DFT results

r²SCAN+rVV10 gives the reaction aniline → NHPh* + H* (by N-H scission) on aminated monoclinic HfO2(001) surface with 3.8 NH2 and 3.8 OH groups per nm² (all in bridging sites) (surface cell area 1.06 nm²) (remark: the slab has a lower form) a QTAIM charge of the reacting Hf atom at the transition state of 2.67 e and a QTAIM charge of the reacting H atom at the transition state of 0.49 e.